DFT results

According to DFT (r2SCAN), P(i) in cubic CaF2 (remark: the guest may have taken a host atom's site; this charge state isn't settled) has a distance from the P atom to its nearest neighbour, Ca (charge -2) of 2.48 Å.